Calculated properties

| compound | space group | system | method | average lateral strain [%] |
|---|---|---|---|---|
| rhombohedral InGa3O6 | R3 | +2.4% uniaxial strain along [0001] | DFT-PBE | -0.506 |
| rhombohedral ZnSiN2 | R3m | -1.5% uniaxial strain along [11-20] | DFT-PBEsol | 0.397 |